DFT results

With r²SCAN ΔSCF on r²SCAN+rVV10 geometries, we obtain for a surface Al atom (bonded to 3 O and F, and to Cl of the adsorbate; 1.4 Å below the adsorbate-free surface's top heavy atom) beside intact adsorbed BCl3 on amorphous Al2O3 surface at a coverage of 7.2 F atoms per nm² (adsorption density 0.90 nm⁻²) (remark: its lab check passed, but had no case like this; one small patch, and a learned potential made the glass; the surface is metastable, as it has a lower form; partly dissociated, with a bond stretched by over 18%; at best metastable, as a reacted form is lower; a bond of the surface opens) an Al 2p3/2 binding energy shift relative to the substrate peak of 0.45 eV, an Al 2p3/2 XPS shift due to initial-state effects, measured from the substrate's own peak of 0.37 eV and a final-state term of ΔEB(Al 2p3/2) relative to the substrate peak of 0.08 eV. Calculations on an Al atom (in C4H10Al; bonded to 2 C, and to 3 N of the surface) of the adsorbed product of the step N-H* + AlEt3 → N-AlEt2* + C2H6 on β-Si3N4(0001) (6.0 NH2/nm², 6.0 NH/nm²) (adsorption density 0.67 nm⁻²) with PBEsol ΔSCF on r²SCAN+rVV10 geometries (remark: not checked against measurements; the product may have lower forms) yield a shift in Al 2p3/2 binding energy from that of Al bonded to 3 C in triethylaluminium vapour of -2.50 eV.